First-principles data

Substitutional Zr on the Ge site in Ge4SeS3 in P-1 (ordered alloy, 2i site coordinated by 2 S and 1 Se, average bond length 2.48 Å, elemental reservoirs) was studied in r2SCAN+rVV10 with HSE06 band edges (remark: not checked against measurements), where its formation energy with Fermi level in mid gap equals -1.85 eV and its most stable charge with Fermi level in mid gap equals 1 e.

Within r2SCAN with HSE06 band edges, substitutional W on the Al site in luzonite-type Ga3AlAs4 (ordered compound, μi set to the pure elements) (remark: not checked against measurements) is found to have a formation energy with Fermi level in mid gap of 3.72 eV and a most stable charge with Fermi level in mid gap of 1 e.

Within rev-vdW-DF2 with HSE06 band edges, substitutional Ce on the B site in BN (boron nitride) in F-43m (Δμi = 0 for all elements, relative to the elemental phases) (remark: not converged with the cell's size; not checked against measurements) is found to have a formation energy with Fermi level in mid gap of 12.32 eV and a most stable charge with Fermi level in mid gap of 1 e.

Within r2SCAN with HSE06 band edges, Mn on Al's site in zinc-blende AlP in F-43m (with the pure elements as reservoirs) (remark: not checked against measurements) is found to have a formation energy with Fermi level in mid gap of 1.32 eV and a most stable charge with Fermi level in mid gap of -1 e.

Substitutional Br on the N site in Si2CN4 (silicon carbodiimide nitride) in Aea2 (substitution at the 8b Wyckoff site, 1-fold coordinated by carbon, mean distance 1.21 Å, chemical potentials set to those of the pure elements) was studied in rev-vdW-DF2 with HSE06 band edges (remark: not converged with the cell's size; not checked against measurements), where its formation energy with Fermi level in mid gap equals 2.05 eV and its most stable charge with Fermi level in mid gap equals 0.00 e.

Within r2SCAN with HSE06 band edges, substitutional Be on the Ga site in Ga3AlP4 in P-43m (ordered compound, μi set to the pure elements) (remark: not checked against measurements) is found to have a formation energy with Fermi level in mid gap of 0.32 eV and a most stable charge with Fermi level in mid gap of -1 e.

Interstitial Cr in MgZn7Se8 in F-43m (an ordered alloy, with the pure elements as reservoirs) was studied in rev-vdW-DF2 with HSE06 band edges (remark: a lower state may be missing; not checked against measurements), where its formation energy with Fermi level in mid gap equals 2.19 eV and its most stable charge with Fermi level in mid gap equals 1 e.

Substitutional Si on the Ge site in Ge4Se3S in P-1 (ordered alloy, 2i site coordinated by 1 S and 2 Se, average bond length 2.53 Å, elemental reservoirs) was studied in rev-vdW-DF2 with HSE06 band edges (remark: not checked against measurements), where its formation energy with Fermi level in mid gap equals 0.46 eV and its most stable charge with Fermi level in mid gap equals 0.00 e.

Within rev-vdW-DF2 with HSE06 band edges, an O interstitial defect in InAl3As4 in P-43m (ordered compound, μi set to the pure elements) (remark: a lower state may be missing; not checked against measurements) is found to have a formation energy with Fermi level in mid gap of -2.04 eV and a most stable charge with Fermi level in mid gap of -2 e.

Within HSE, a Mo interstitial defect in rhombohedral barium titanate (Δμi = 0 for all elements, relative to the elemental phases) (remark: a lower state may be missing; an unsure finite-size correction; the guest may have taken a host atom's site; a hybrid suits this metal reservoir poorly; not checked against measurements) is found to have a formation energy with Fermi level in mid gap of 3.06 eV, a most stable charge with Fermi level in mid gap of 6 e and a formation energy with Fermi level at valence band top (charge +6) of -9.42 eV.

Within rev-vdW-DF2 with HSE06 band edges, a Mg interstitial defect in ZrSiO4 (zirconium silicate) in I4_1/amd (Δμi = 0 for all elements, relative to the elemental phases) (remark: a lower state may be missing; not checked against measurements) is found to have a formation energy with Fermi level in mid gap of -0.25 eV and a most stable charge with Fermi level in mid gap of 2 e.

A Ti interstitial defect in GaAlSb2 in P-4m2 (ordered compound, μi set to the pure elements) was studied in rev-vdW-DF2 with HSE06 band edges (remark: a lower state may be missing; not checked against measurements), where its formation energy with Fermi level in mid gap equals 1.24 eV and its most stable charge with Fermi level in mid gap equals 1 e.

Within r2SCAN+rVV10 with HSE06 band edges, an O interstitial defect in tellurobismuthite (bismuth telluride) (Δμi = 0 for all elements, relative to the elemental phases) (remark: a lower state may be missing; not checked against measurements) is found to have a formation energy with Fermi level in mid gap of -0.50 eV and a most stable charge with Fermi level in mid gap of 0.00 e.

Substitutional Ti on the Dy site in Dy2O3 (dysprosium oxide) in Ia-3 (8a site, 6-fold coordinated by O, average neighbour distance 2.28 Å, with elemental reservoirs) was studied in rev-vdW-DF2 with HSE06 band edges (remark: the guest's 4f shell is frozen; not checked against measurements), where its formation energy with Fermi level in mid gap equals 1.01 eV.

H on O's site in MgZnO2 in Pmc21 (an ordered alloy, on the 2a site with 2 Mg + 2 Zn neighbours at a mean 1.98 Å, with the pure elements as reservoirs) was studied in r2SCAN with HSE06 band edges (remark: not checked against measurements), where its formation energy with Fermi level in mid gap equals 3.53 eV and its most stable charge with Fermi level in mid gap equals 1 e.

Within HSE, B on As's site in Al4Sb3As in P-43m (an ordered alloy, with the pure elements as reservoirs) (remark: not checked against measurements) is found to have a formation energy with Fermi level in mid gap of 3.04 eV, a most stable charge with Fermi level in mid gap of -2 e, a formation energy with Fermi level at valence band top (charge -1) of 4.00 eV and a formation energy with Fermi level at valence band top (charge -2) of 4.46 eV.

Within rev-vdW-DF2 with HSE06 band edges, substitutional Nb on the Al site in normal spinel magnesium aluminate (Δμi = 0 for all elements, relative to the elemental phases) (remark: not checked against measurements) is found to have a formation energy with Fermi level in mid gap of 3.36 eV and a most stable charge with Fermi level in mid gap of 2 e.

Substitutional Pt on the Ti site in Pb2ZrTiO6 (PZT 50/50) in R3m (Δμi = 0 for all elements, relative to the elemental phases) was studied in r2SCAN with HSE06 band edges (remark: not checked against measurements), where its formation energy with Fermi level in mid gap equals 8.39 eV and its most stable charge with Fermi level in mid gap equals 0.00 e.

Substitutional Hf on the Sb site in orthorhombic antimony selenide (Wyckoff 4c, CN = 5 (Se), d_avg = 2.84 Å, μi = μi(elemental phase)) was studied in r2SCAN+rVV10 with HSE06 band edges (remark: not checked against measurements), where its formation energy with Fermi level in mid gap equals -2.90 eV and its most stable charge with Fermi level in mid gap equals 1 e.

Interstitial Ar in BiSbTe3 in P2/m (an ordered alloy, with the pure elements as reservoirs) was studied in HSE (remark: an unsure finite-size correction; a lower state may be missing; not checked against measurements), where its formation energy with Fermi level in mid gap equals 2.07 eV, its most stable charge with Fermi level in mid gap equals 0.00 e and its formation energy with Fermi level at valence band top (charge 0) equals 2.07 eV.

Within r2SCAN with HSE06 band edges, substitutional Fe on the Zr site in tetragonal zirconia (Δμi = 0 for all elements, relative to the elemental phases) (remark: not checked against measurements) is found to have a formation energy with Fermi level in mid gap of 6.94 eV and a most stable charge with Fermi level in mid gap of -1 e.

Substitutional Sr on the Li site in ferroelectric lithium tantalate (Δμi = 0 for all elements, relative to the elemental phases) was studied in r2SCAN with HSE06 band edges (remark: not checked against measurements), where its formation energy with Fermi level in mid gap equals -1.35 eV and its most stable charge with Fermi level in mid gap equals 1 e.

Substitutional Ta on the In site in InAl3P4 in P-43m (ordered compound, μi set to the pure elements) was studied in HSE (remark: a hybrid suits this metal reservoir poorly; not checked against measurements), where its formation energy with Fermi level in mid gap equals 1.70 eV, its most stable charge with Fermi level in mid gap equals 1 e, its formation energy with Fermi level at valence band top (charge +2) equals -0.14 eV, its formation energy with Fermi level at valence band top (charge +1) equals 0.50 eV and its formation energy with Fermi level at valence band top (charge 0) equals 1.75 eV.

An Ar interstitial defect in zinc-blende aluminum antimonide (Δμi = 0 for all elements, relative to the elemental phases) was studied in r2SCAN+rVV10 with HSE06 band edges (remark: a lower state may be missing; not checked against measurements), where its formation energy with Fermi level in mid gap equals 3.04 eV and its most stable charge with Fermi level in mid gap equals 0.00 e.

Within rev-vdW-DF2 with HSE06 band edges, Er on La's site in rhombohedral LaAlO3 in R-3c (with the pure elements as reservoirs) (remark: the guest's 4f shell is frozen; not checked against measurements) is found to have a formation energy with Fermi level in mid gap of 0.47 eV and a most stable charge with Fermi level in mid gap of 0.00 e.

Within HSE, Ca on Sc's site in ScAl7N8 in Cm (an ordered alloy, with the pure elements as reservoirs) (remark: a lower state may be missing; a hybrid suits this metal reservoir poorly; not checked against measurements) is found to have a formation energy with Fermi level in mid gap of 3.56 eV, a most stable charge with Fermi level in mid gap of -1 e, a formation energy with Fermi level at valence band top (charge +2) of 3.95 eV, a formation energy with Fermi level at valence band top (charge +1) of 4.38 eV, a formation energy with Fermi level at valence band top (charge 0) of 4.91 eV and a formation energy with Fermi level at valence band top (charge -1) of 6.24 eV.

An Ag interstitial defect in cristobalite-like germanium diselenide in I-42d (Δμi = 0 for all elements, relative to the elemental phases) was studied in r2SCAN+rVV10 with HSE06 band edges (remark: a lower state may be missing; not checked against measurements), where its formation energy with Fermi level in mid gap equals 0.23 eV and its most stable charge with Fermi level in mid gap equals 1 e.

Within HSE, substitutional K on the In site in InAlP2 in P-4m2 (Δμi = 0 for all elements, relative to the elemental phases) (remark: not checked against measurements) is found to have a formation energy with Fermi level in mid gap of 3.29 eV, a most stable charge with Fermi level in mid gap of -1 e, a formation energy with Fermi level at valence band top (charge +1) of 3.19 eV, a formation energy with Fermi level at valence band top (charge 0) of 3.61 eV, a formation energy with Fermi level at valence band top (charge -1) of 4.42 eV and a formation energy with Fermi level at valence band top (charge -2) of 5.60 eV.

Substitutional Pt on the Ta site in anosovite-type tantalum(V) nitride (Wyckoff position 8f, coordinated by 6 N at 2.09 Å on average, all Δμ = 0) was studied in rev-vdW-DF2 with HSE06 band edges (remark: not checked against measurements), where its formation energy with Fermi level in mid gap equals 6.84 eV and its most stable charge with Fermi level in mid gap equals -1 e.

Within HSE, H on Te's site in zinc-blende CdTe in F-43m (with the pure elements as reservoirs) (remark: not checked against measurements) is found to have a formation energy with Fermi level in mid gap of 2.35 eV, a most stable charge with Fermi level in mid gap of 1 e, a formation energy with Fermi level at valence band top (charge +1) of 1.56 eV and a formation energy with Fermi level at valence band top (charge -1) of 4.32 eV.

Within HSE, substitutional Ni on the Zn site in Zn4SeS3 in P-43m (ordered compound, μi set to the pure elements) (remark: a hybrid suits this metal reservoir poorly; not checked against measurements) is found to have a formation energy with Fermi level in mid gap of 0.76 eV, a most stable charge with Fermi level in mid gap of 0.00 e, a formation energy with Fermi level at valence band top (charge 0) of 0.76 eV and a formation energy with Fermi level at valence band top (charge -1) of 2.89 eV.

A Ta interstitial defect in MgZnSe2 in P-4m2 (ordered compound, μi set to the pure elements) was studied in rev-vdW-DF2 with HSE06 band edges (remark: a lower state may be missing; not checked against measurements), where its formation energy with Fermi level in mid gap equals 3.76 eV and its most stable charge with Fermi level in mid gap equals 2 e.